DFT results

SnNaCsF₆ (space group P312) by r²SCAN+SOC => r2SCAN gap with the coupling 6.48 eV